First-principles data

At the r²SCAN level, a S_O-Lu_Hf pair in m-HfO2 (O site (3 × Hf, 2.04–2.14 Å), q = -1) (remark: such values missed their lab check) shows an initial-state chemical shift of the O 1s binding energy with respect to the defect-free host, averaged over 2 atoms located 3.5 Å from the center of the defect of -0.29 eV, an O 1s binding energy shift from the defect-free crystal in the initial-state approximation, for one atom 3.9 Å from the defect centre (lower value of 2 site types at this distance) of -0.39 eV and an initial-state O 1s core-level binding energy shift relative to the pristine crystal for an atom 3.9 Å from the defect center (higher value of 2 inequivalent site types at that distance) of -0.17 eV.
At the r2SCAN+rVV10 level, a Cl atom (in Cl3HSW; bonded to W; accepting 2 H bonds from O; one of 3 alike) of the adsorbed product of the step O-WCl4* + H2S → O-WCl3(SH)* + HCl (earlier: WCl5 binds at O-H and loses Cl as HCl) on low-cristobalite SiO2 (101) facet terminated by single silanols at 4.9/nm² (at a coverage of 0.61/nm²) (remark: the product may have lower forms) shows a Cl–W bond length of 2.39 angstrom, a shortest d(H···A) of the accepted O–H···A hydrogen bonds of 2.30 angstrom and a vertical offset Δz from the highest non-H atom of the pre-adsorption surface of 1.9 angstrom.
At the HSE06-D3(BJ)//r2SCAN+rVV10 level, the reaction O-H* + Al(OMe)3 → O-Al(OMe)2* + MeOH (first ligand exchange) on hydroxylated α-Al2O3(0001), with 15.3 bridging OH per nm² (1.37 nm² surface cell) (remark: r2SCAN+rVV10 missed its lab check on barriers) shows an activation energy from the adsorbed state of 0.37 eV, an energy of the transition state with respect to the infinitely separated reactants of -2.38 eV and a reverse activation energy relative to the adsorbed products of 0.29 eV.
According to r2SCAN+rVV10, a surface Si atom (bonded to 3 Si, and to N of the adsorbate; 1.1 Å below the adsorbate-free surface's top heavy atom) beside intact adsorbed pyridine on clean Si(111)(2×2), adatom–rest-atom model (at a coverage of 0.65/nm²) (remark: the real surface's full reconstruction is left out) has a shortest Si–Si bond length of 2.35 angstrom, a longest Si-Si bond distance of 2.37 angstrom and a Si–N(ads) bond length of 1.81 angstrom.
At the DD-r2SCAN level, Tc_Si in β-Si3N4 (μ_tot(q = -5) = 2 μB, μ_tot(q = -6) = 1 μB) (remark: an unsure charge correction; such values missed their lab check) shows a Franck–Condon relaxation energy in charge state -5 after a vertical transition from charge state -6 of 0.79 eV, a Huang–Rhys factor in charge state -5, starting from the geometry of charge state -6 of 13, a ħΩ (charge -5, -5/-6 configuration coordinate) of 53 meV, a Franck–Condon relaxation energy in charge state -6 after a vertical transition from charge state -5 of 0.81 eV, a Huang–Rhys factor in charge state -6, starting from the geometry of charge state -5 of 13 and a ħΩ (charge -6, -5/-6 configuration coordinate) of 54 meV.
At the TASK on r2SCAN geometries level, crystalline germanium (Fd-3m) doped to 1.4×10²¹ cm⁻³ with substitutional magnesium (3.12 atomic percent) (periodic neutral impurities, r2SCAN lattice of the undoped host, spin-orbit coupling neglected, conduction band minimum taken at the L point) (remark: not checked against measurements) shows an E_VBM − EF (pristine host, rigid bands, equal hole concentration) of 0.796 eV and a density of states at EF with the host bands unperturbed and EF shifted to give the same hole concentration of 6.4e+21 per eV per cm³.
At the harmonic transition-state theory on optB88-vdW//rev-vdW-DF2 level, the reaction SiI3* → SiI2* + I* on Si/Ti-terminated Ti5Si3(0001) (remark: the same calculation in rev-vdW-DF2 missed its lab check on barriers; the program warned about an electronic state; the barrier may be far too high, as the path may not begin at the reactant's lowest pose; no saddle, as the path falls straight to the products; further bonds break past the saddle) shows a log10 kf(200 °C) in s⁻¹ of 9.8, a log10 kf(300 °C) in s⁻¹ of 10.4, a log10 kf(400 °C) in s⁻¹ of 10.8 and a common logarithm of the rate constant of the back reaction in s⁻¹ per site, at 300 °C and unit coverages of -2.4.
According to optB88-vdW//rev-vdW-DF2, the reaction Ir(CH2CHCH)(CO)3* → Ir(CO)3* + CH2CHCH* on Ir(211) (remark: the same calculation in rev-vdW-DF2 missed its lab check) has an activation energy from the adsorbed reactant of 0.23 eV.
At the transition-state theory on HSE06//r2SCAN+rVV10 with r2SCAN+rVV10's prefactor level, a single Mg adatom on Ge(100)-(2×1), with one H on each dimer atom (remark: the same calculation in r2SCAN+rVV10 missed its lab check on barriers; the prefactor is assumed, and may be tenfold off; only a scale, as the barrier is under 3 kT) shows a k_hop,2 per path, second-easiest direction (T = 250 °C) of 3e+11 s⁻¹ and a k_hop,2 per path, second-easiest direction (T = 400 °C) of 5.3e+11 s⁻¹.
According to r2SCAN ΔSCF on r2SCAN+rVV10 geometries, a Ti atom (in C12H30N3Ti; bonded to 3 N, and to O of the surface) of the adsorbed product of the step O-H* + Ti(NEt2)4 → O-Ti(NEt2)3* + HNEt2 on hydroxylated anatase TiO2(001) surface (4.7 terminal OH/nm²) (at a coverage of 0.78/nm²) (remark: its lab check passed, but had no case like this; the real surface's full reconstruction is left out; its calibration, in a metal, may not carry over; the product may have lower forms; less sure for a transition metal in a compound) has a Ti 2p3/2 core-level binding energy (CLBE, from the surface's pre-adsorption vacuum level, aligned to one measured peak) of 460.78 eV.
At the RPBE ΔSCF on r2SCAN+rVV10 geometries level, a C atom (in C5O5W; bonded to O and W, and to 2 Ru of the surface) of the adsorbed product of the step W(CO)6 → W(CO)5* + CO* on clean Ru(0001) (at a coverage of 0.99/nm²) (remark: its lab check passed, but had no case like this; the product may have lower forms) shows a C 1s core-level binding energy (CLBE, Fermi-level reference, aligned to one measured peak) of 285.36 eV.
According to HISS, V_O–S complex near the a-Al2O3/a-InGa3Zn2O8 interface (depth in a-InGa3Zn2O8 = 0.3 Å, relative to interface 1) (remark: one site in one model; includes a wider rearrangement of the stack; a lower structure may be missing; the passivant doesn't stay bonded at the defect; an unsure charge correction; its depth differs with its charge; not checked against measurements) has a detachment energy of sulfur as a free atom when the Fermi level lies at the valence band edge of amorphous InGa3Zn2O8 of 11.91 eV and an E_bind of S (isolated-atom reference, positive = stable against loss of the atom), EF at mid-gap of amorphous InGa3Zn2O8 of 4.29 eV.